Computed values

HSE06 hybrid DFT gives the (100) facet of Cu3Ni4Ti (I4/mmm) (5.5 Å film) a work function of 4.55 eV. HSE06 hybrid DFT predicts that the (101) facet of Co4Fe (I4/m) (7.6 Å film) has a work function of 4.22 eV. BLYP predicts that the (110) surface of RhPdZnAl (P4mm) (8.5 Å film) has a work function of 4.26 eV. AM05 predicts that the (001) surface of LaZr2Sn (Cmcm) (6.6 Å film) has a work function of 2.70 eV. SOGGA predicts that the (10-10) facet of Au3Cu2Zr3 (P-62m) (5.9 Å film) has a work function of 3.85 eV. HSE06 hybrid DFT gives the (100) surface of ScZrTiAl (P4/nmm) (4.2 Å film) a work function of 3.22 eV. WC predicts that the (110) facet of Fe2ScV (P4/mmm) (10.3 Å film) has a work function of 3.54 eV. HSE06 hybrid DFT predicts that the (110) facet of Au2CuTi (P4/mmm) (8.4 Å film) has a work function of 4.46 eV. HISS gives the (11-20) surface of Co5Pd3 (P3m1) (5.2 Å film) (remark: doubtful: the run may have ended in a false, metastable or unconverged electronic or spin state) a work function of 4.47 eV. DFT (PBEsol) predicts that the (100) surface of SrAu3Si2 (C2/m) (7.3 Å film) has a work function of 3.44 eV. r2SCAN meta-GGA gives the (10-10) facet of Ba2Ca7 (P-31m) (11.9 Å film) a work function of 2.53 eV. HSE06 hybrid DFT predicts that the (11-20) facet of CrN4Ti3 (R-3m) (5.9 Å film) (remark: doubtful) has a work function of 3.42 eV. DFT (PBEsol) gives the (100) facet of GaGe2Ni2 (Pmmn) (4.0 Å film) a work function of 4.67 eV. DFT-LDA gives the (100) surface of CoPdP (P4/nmm) (8.9 Å film) a work function of 5.18 eV. r2SCAN+SOC predicts that the (100) facet of Ca2InPt2 (C2/c) (14.5 Å film) has a work function of 3.29 eV. WC predicts that the (10-10) surface of YAgSn (P63mc) (16.2 Å film) has a work function of 4.28 eV. DFT (PBEsol) predicts that the (11-20) facet of IrLaNi2 (R3m) (8.4 Å film) has a work function of 3.87 eV. DFT (PBEsol) gives the (110) facet of Al4CuRh5 (P4/mmm) (6.3 Å film) a work function of 4.89 eV. rev-vdW-DF2 predicts that the (101) facet of Al4CuRu (P4/nbm) (11.7 Å film) has a work function of 4.80 eV. BEEF-vdW predicts that a two-dimensional structure of Mo2ReSSe5 (Cm) (2 layers) (remark: doubtful) has a work function of 4.27 eV. r2SCAN meta-GGA gives the (110) facet of half-Heusler NiSbTi (10.4 Å film) a work function of 4.42 eV. HSE06 hybrid DFT predicts that the (11-20) facet of CGeSi3 (R-3m) (3.6 Å film) has a work function of 4.20 eV. HSE06 hybrid DFT predicts that a slab model of the (11-20) surface of AlBaCu2 (about 13 Å thick (on the ordered crystal's own axes), with La for the outermost Ba) has a work function of 3.84 eV. HSE06 hybrid DFT predicts that the (11-20) surface of Mg7In2 (P-31m) (5.5 Å film) (remark: doubtful: the cells may differ in a second way, such as a distortion that only some of them made, so their differences needn't come from the stated change) has a work function of 3.81 eV.